First-principles data

Formula, Space group, Case, Method, Remark, Result
CaPdPO₆, P312, (0001) plane strained biaxially by -1.2%, TM, "doubtful: the average over energy may be far from the value at the Fermi level itself, and can even change the other way", DOS near EF (about ±0.2 eV) 0.676 states/eV per atom
Mg₃N₂, R3̄c, -, r2SCAN meta-GGA, -, average volume per atom 11.9 A^3/atom
Al4Se4TeS, Pmm2, +3% biaxial strain in the (100) plane, mBJ, -, computed band-gap energy 2.90 eV
Ti₃Zr₃VBi₂, P6̄2m, -, SOGGA, -, average volume per atom 20.0 A^3/atom
MoP₂, Cmc2₁, -, SevenNet-l3i5 (machine-learned potential), -, GH 61.68 GPa; polycrystalline Young's modulus (Hill) 164.8 GPa; ΔE (vs. C2/m phase) 22.93 meV atom⁻¹; isotropic Poisson ratio (VRH) 0.336; aggregate compressional wave velocity VP 6.525 km/s; S-wave velocity of the polycrystalline material 3.245 km/s
Ba₂Ag₃Se₂P₂, I4/mmm, -, PET-MAD-S 1.6 (machine-learned potential), without LO-TO splitting, maximum zone-center phonon frequency (no LO-TO splitting) 411 1/cm
BaLa₂MnS₅, I4/mcm, "AFM, alternating (101) planes", HSE06 hybrid DFT, -, computed band-gap energy 2.27 eV
Nb₂MoO₈, Cmm2, (001) plane strained biaxially by +3%, MGGAC, -, computed minimum direct band gap 2.019 eV
MnIr₂Al₄, R3̄m, -, SevenNet-0 (machine-learned potential), -, GH 45.26 GPa; polycrystalline Young's modulus (Hill) 124.6 GPa; C11 248.0 GPa; C12 143.7 GPa; C13 128.7 GPa; C33 222.8 GPa
Lu₃ZrAs₄, Cmmm, fixed Y₃ZrAs₄ cell, r2SCAN meta-GGA, -, incompressibility 76 GPa
Hg₃ZnS₂Te₂, P3m1, (0001) plane strained biaxially by +2.4%, r2SCAN meta-GGA, -, lattice strain perpendicular to the (0001) planes -1.693 %
SbTiO3, R3m, -, r2SCAN meta-GGA, -, average volume per atom 13.7 A^3/atom
ScHSSe, Cmc2₁, (010) plane strained biaxially by +3%, HSE06+D3(BJ), -, computed minimum direct band gap 2.486 eV; hole eff. mass (directional harmonic avg.) 0.683 m_e; median energy of optical transitions 6.030 eV
LuFeSi, P4/nmm, -, r2SCAN meta-GGA, without LO-TO splitting, maximum zone-center phonon frequency (no LO-TO splitting) 395 1/cm
In₄BPSb₄, R3m, -, LAK, -, DOS near EF (about ±0.2 eV) 0.112 states/eV per atom
Mn2FePb, P4/mmm, -, DFT (PBEsol), doubtful, average volume per atom 14.6 A^3/atom